compound, symmetry, theory, result
LaCuAgIn, "F-43m, No. 216", r2SCAN, Cu–In nearest-neighbor distance 3.05 Å; La–Ag nearest-neighbor distance 3.05 Å
Fe2HfSn, Fm-3m, r2SCAN, total DOS at the Fermi energy calculated with SOC 0.57 per eV per atom
Sr4SbAsN, Cmcm, r2SCAN+rVV10, formation energy -1.12 eV per atom
HfZr3Au2, "P4mm, No. 99", r2SCAN, "ε″ (interband, 0.5 eV) 50; ε″ (interband, 0.75 eV) 52; ε″ (interband, 1 eV) 31; ε″ (interband, 1.25 eV) 26; ε″ (interband, 1.5 eV) 31; ε″ (interband, 2 eV) 25"
Mn5Ge3, "I4/mcm, No. 140", r2SCAN, N(EF) 0.42 per eV per atom
Y2CoGe3, Cm, r2SCAN, N(EF) 0.49 per eV per atom
TaAuZn2, "P4mm, No. 99", r2SCAN, C_abs/V of a small sphere in water (400–700 nm) 13 μm²/μm³; C_abs/V of a small sphere in water (700–1350 nm) 5.0 μm²/μm³
SrAuZn3, I4mm, r2SCAN, modulus of rigidity (G) 16.4 GPa; Young's modulus 45.4 GPa; Poisson coefficient 0.38; ρ 7.75 g/cm3; bulk modulus B 63.7 GPa; Ranganathan–Ostoja-Starzewski anisotropy index 1.3
Ti3Mn2Ge3, "P6_3/mcm, No. 193", r2SCAN, Fermi-level DOS projected onto Ti 3d orbitals (per eV per Ti atom) 0.56; Fermi-level DOS projected onto Mn 3d orbitals (per eV per Mn atom) 0.42; Fermi-level DOS projected onto Ge 4s orbitals (per eV per Ge atom) 0.006; Fermi-level DOS projected onto Ge 4p orbitals (per eV per Ge atom) 0.084
C18H13BrSe, "P-1, No. 2", HSE06, computed VBM–CBM gap 3.28 eV
UPtGe, "Pnma, No. 62", r2SCAN, ⟨q_Bader⟩(U) 1.62 e; ⟨q_Bader⟩(Pt) -1.34 e; ⟨q_Bader⟩(Ge) -0.28 e
Sc6As2Te3Se, "C2/m, No. 12", r2SCAN, formation energy -1.53 eV per atom
Ca3Ag3SiP2, "P-62m, No. 189", r2SCAN, Ag 4d orbital occupancy per atom 9.8; EF-referenced center of mass of the occupied Ag 4d partial DOS -4.86 eV; Si 3p orbital occupancy per atom 3.8; EF-referenced center of mass of the occupied Si 3p partial DOS -2.23 eV; P 3p orbital occupancy per atom 4.7; EF-referenced center of mass of the occupied P 3p partial DOS -2.25 eV
Rb2CuCl5, I4mm, r2SCAN+rVV10, average Bader volume of Rb 26.8 Å3; average Bader volume of Cu 11.2 Å3; average Bader volume of Cl 29.6 Å3
Mn4As6S3, "R3m, No. 160", r2SCAN, maximum spin moment within an atomic sphere 3.04 μB
CsBaPuCl6, P-31c, r2SCAN+rVV10, net spin moment 0.56 μB per atom